Simulation summary

Compound & Space group & Case & Method & Result \\
\hline
YAlF6 & Fm-3m & Ti on Al's site, in the growth that favours it most & r2SCAN with HSE06 band edges & formation energy at the VBM for charge state +1 -5.40 eV; formation energy at the VBM for charge state 0 0.28 eV; formation energy at the VBM for charge state -1 8.70 eV; formation energy at the VBM for charge state -2 18.39 eV \\
SrPtN & #131 & - & r²SCAN & daylight transmittance of a 10 nm film 63 % \\
CaSn5Te6 & #12 & at 300 K & r2SCAN+rVV10 & phonon thermal conductivity (κph) 1.0 W/(m K); κL (isotopically pure) 1.0 W/(m K); lattice contribution to the thermal conductivity with 100 nm grains 0.98 W/(m K); thermal diffusivity due to phonons 0.81 mm²/s; heat-capacity-weighted phonon–phonon linewidth in per cent of frequency 6.6 \\
K3BiF7 & Cm & - & r²SCAN & nearest-neighbour Bi–F distance 2.16 Å; nearest-neighbour K–F distance 2.54 Å \\
LaFePdSi2 & #119 & - & r²SCAN & antiferromagnetic transition temperature 403 K; molecular-field ordering temperature 563 K; θCW -135 K; bandwidth of the spin-wave dispersion 150 meV; maximum magnon velocity 50 km s⁻¹ \\
Cr3RhIr2 & #74 & - & r²SCAN & energy above the hull (EAH) 13 meV/atom \\
Zr2Co2Zn3 & #12 & - & r2SCAN + SOC & anisotropy constant K 0.25 MJ/m³; magnetocrystalline anisotropy energy 0.084 meV per magnetic atom \\
Y3IrGa3 & C2/m & 193Ir Mössbauer spectrum & r²SCAN & Ir quadrupole splitting -3.36 mm/s; Vzz(Ir) -20.7 ×10²¹ V/m²; EFG asymmetry (Ir) 0.57 \\
V3NiAu & #107 & - & r²SCAN & Vzz(Au) -11.6 ×10²¹ V/m²; EFG asymmetry (Au) 0.03; unsigned quadrupole coupling constant (QCC) of Au 154 MHz; maximum gold nuclear quadrupole resonance (NQR) frequency 76.8 MHz \\
Gd2O3(110)/Sb2TeSe2(0001) & - & - & r2SCAN+rVV10 & interface dipole -0.47 eV \\
MgHfIrIn & #99 & - & r²SCAN & net spin moment 0.00 μB per atom \\
GeAt4O12 & #2 & substitutional Ni on the At site, site 2i at 0.01 0.72 0.33 & r2SCAN with HSE06 band edges & (+/0) level relative to the valence band maximum 0.89 eV \\